Simulation summary

InGaZnO$_4$ in a low-density amorphous state at 4.75 g/cm³, O atom (of a hydroxyl; neighbours Zn at 2.02 Å (which has 4 O), In at 2.09 Å (5 O); H at 0.982 Å; 0.98 Å from the defect) at interstitial H (charge -1; as a hydroxyl; nearest metals Zn at 2.4 Å, In at 2.6 Å, In at 2.6 Å, In at 2.9 Å and Zn at 3.2 Å) / LAK on r2SCAN geometries (remark: such values missed their lab check; a learned potential made the glass; it may ionize in a larger cell; metals trap two of the electrons, and in HSE06 such forms are almost never as stable as charge +1) / C_Q(¹⁷O) -5.75 MHz / electric-field-gradient (EFG) asymmetry η 0.71
amorphous In-Ga-Zn-O (In:Ga:Zn = 1:3:2), O atom (bonded to 1 In, 1 Ga and 1 Zn; 3.36 Å from the defect) at interstitial H (charge -1; as H on metal; nearest metals Zn at 1.8 Å, In at 1.8 Å, Ga at 2.6 Å, Zn at 2.9 Å and Zn at 3.0 Å) / LAK on r2SCAN geometries (remark: such values missed their lab check; a learned potential made the glass; usually not the lowest form at this charge) / C_Q(¹⁷O) 5.27 MHz
amorphous In-Ga-Zn-O (In:Ga:Zn = 4:2:3), O atom (bonded to 3 In and 1 Zn at 2.16 to 2.32 Å), defect-free, quenched sample 5 / LAK on r2SCAN geometries (remark: such values missed their lab check; a learned potential made the glass) / C_Q(¹⁷O) 3.42 MHz
amorphous In-Ga-Zn-O (In:Ga:Zn = 3:1:2), O atom (bonded to 2 In and 2 Zn; 3.29 Å from the defect) at interstitial H (charge -1; as a hydroxyl; nearest metals Zn at 2.4 Å, Zn at 2.4 Å, Zn at 2.5 Å, In at 2.8 Å and In at 2.9 Å) / r2SCAN (remark: such values missed their lab check; a learned potential made the glass; metals trap two of the electrons, and in HSE06 such forms are almost never as stable as charge +1) / C_Q(¹⁷O) -0.95 MHz / electric-field-gradient (EFG) asymmetry η 0.75
amorphous In-Ga-Zn oxide (In:Ga:Zn = 1:4:1), O atom (bonded to 3 Ga at 1.81 to 1.94 Å), defect-free, quenched sample 2 / HSE06 on r2SCAN geometries (remark: such values missed their lab check; a learned potential made the glass) / C_Q(¹⁷O) 3.79 MHz
amorphous In-Ga-Zn-O (In:Ga:Zn = 1:3:6), O atom (bonded to 2 Ga and 1 Zn; 3.43 Å from the defect) at an O vacancy holding one H (charge +1; as H on metal; the missing O was bonded to 1 Ga and 3 Zn; nearest metals Zn at 1.7 Å, Zn at 1.9 Å, Zn at 2.2 Å, Ga at 2.9 Å and Zn at 2.9 Å) / LAK on r2SCAN geometries (remark: such values missed their lab check; a learned potential made the glass) / C_Q(¹⁷O) 4.17 MHz
amorphous In-Ga-Zn oxide (In:Ga:Zn = 2:1:1), O atom (bonded to 1 In, 1 Ga and 2 Zn; 2.70 Å from the defect) at interstitial H (charge +1; as a hydroxyl; nearest metals Zn at 2.3 Å, Ga at 2.4 Å, Zn at 2.9 Å, Zn at 3.0 Å and In at 3.0 Å) / HSE06 on r2SCAN geometries (remark: such values missed their lab check; a learned potential made the glass; the structure isn't a minimum in HSE06) / C_Q(¹⁷O) 1.09 MHz